Simulation summary

[DFT-r2SCAN] LiCaN (Pnma, No. 62), evaluated at temperature T = 300 K: a-axis κph within one 100 nm crystallite = 5.7 W/mK, lattice thermal conductivity along the b axis within a single 100 nm grain = 9.2 W/mK, κL ∥ c (within one 100 nm grain) = 4.9 W/mK
[r2SCAN+rVV10] TeSe3O (P1), at 300 K: a-axis κph within one 100 nm crystallite = 0.55 W/mK, lattice thermal conductivity along the b axis within a single 100 nm grain = 0.58 W/mK, κL ∥ c (within one 100 nm grain) = 0.45 W/mK
[DFT-r2SCAN] NaTlS2 (R-3m, No. 166), evaluated at temperature T = 300 K: a-axis κph within one 100 nm crystallite = 1.5 W/mK, lattice thermal conductivity along the b axis within a single 100 nm grain = 1.5 W/mK, κL ∥ c (within one 100 nm grain) = 0.73 W/mK
[DFT-r2SCAN] ordered BeGe0.5Si0.5N2 (I-4, No. 82), evaluated at temperature T = 600 K: a-axis κph within one 100 nm crystallite = 20 W/mK, lattice thermal conductivity along the b axis within a single 100 nm grain = 20 W/mK, κL ∥ c (within one 100 nm grain) = 21 W/mK
[DFT-r2SCAN] ordered Mg0.5Zn0.5Se0.5S0.5 (P3m1, No. 156), evaluated at temperature T = 300 K: a-axis κph within one 100 nm crystallite = 9.9 W/mK, lattice thermal conductivity along the b axis within a single 100 nm grain = 9.9 W/mK, κL ∥ c (within one 100 nm grain) = 5.2 W/mK
[DFT-r2SCAN] Na5Eu4Si4O16F (I-4, No. 82), evaluated at temperature T = 300 K: a-axis κph within one 100 nm crystallite = 0.90 W/mK, lattice thermal conductivity along the b axis within a single 100 nm grain = 0.90 W/mK, κL ∥ c (within one 100 nm grain) = 1.1 W/mK
[DFT-r2SCAN] Ca2MgN2 (P21/c), at 600 K: a-axis κph within one 100 nm crystallite = 2.4 W/mK, lattice thermal conductivity along the b axis within a single 100 nm grain = 3.0 W/mK, κL ∥ c (within one 100 nm grain) = 3.1 W/mK
[DFT-r2SCAN] GdY3O6 (C2), at 300 K: a-axis κph within one 100 nm crystallite = 4.4 W/mK, lattice thermal conductivity along the b axis within a single 100 nm grain = 4.6 W/mK, κL ∥ c (within one 100 nm grain) = 4.5 W/mK
[DFT-r2SCAN] ZnSn(BO3)2 (R-3, No. 148), evaluated at temperature T = 300 K: a-axis κph within one 100 nm crystallite = 7.4 W/mK, lattice thermal conductivity along the b axis within a single 100 nm grain = 7.4 W/mK, κL ∥ c (within one 100 nm grain) = 5.0 W/mK
[DFT-r2SCAN] Ca2SnO2S2 (C2/m), at 300 K: a-axis κph within one 100 nm crystallite = 2.5 W/mK, lattice thermal conductivity along the b axis within a single 100 nm grain = 4.0 W/mK, κL ∥ c (within one 100 nm grain) = 2.2 W/mK
[r2SCAN+U] Ba3FeRu2O9 (P63/mmc, No. 194), evaluated at temperature T = 600 K (remark: metallic, and in good metals electrons carry most of the heat; the lattice part leaves out scattering by electrons, so may be too high): a-axis κph within one 100 nm crystallite = 1.7 W/mK, lattice thermal conductivity along the b axis within a single 100 nm grain = 1.7 W/mK, κL ∥ c (within one 100 nm grain) = 1.8 W/mK
[r2SCAN+U] HfVO4 (P2/c, No. 13), evaluated at temperature T = 300 K: a-axis κph within one 100 nm crystallite = 5.4 W/mK, lattice thermal conductivity along the b axis within a single 100 nm grain = 4.4 W/mK, κL ∥ c (within one 100 nm grain) = 6.2 W/mK
[DFT-r2SCAN] MgZrPt2Bi2 (I-42d, No. 122), evaluated at temperature T = 300 K (remark: metallic, and in good metals electrons carry most of the heat; the lattice part leaves out scattering by electrons, so may be too high): a-axis κph within one 100 nm crystallite = 2.9 W/mK, lattice thermal conductivity along the b axis within a single 100 nm grain = 2.9 W/mK, κL ∥ c (within one 100 nm grain) = 2.5 W/mK
[r2SCAN+rVV10] Sr6N2Te3 (R-3c, No. 167), evaluated at temperature T = 600 K: a-axis κph within one 100 nm crystallite = 0.69 W/mK, lattice thermal conductivity along the b axis within a single 100 nm grain = 0.69 W/mK, κL ∥ c (within one 100 nm grain) = 1.0 W/mK
[DFT-r2SCAN] Ba2Sb2O7 (Imma, No. 74), evaluated at temperature T = 300 K: a-axis κph within one 100 nm crystallite = 2.4 W/mK, lattice thermal conductivity along the b axis within a single 100 nm grain = 2.5 W/mK, κL ∥ c (within one 100 nm grain) = 2.0 W/mK
[r2SCAN+U] BaMn3(P2O7)2 (P21/c, No. 14), evaluated at temperature T = 300 K: a-axis κph within one 100 nm crystallite = 1.8 W/mK, lattice thermal conductivity along the b axis within a single 100 nm grain = 1.5 W/mK, κL ∥ c (within one 100 nm grain) = 1.8 W/mK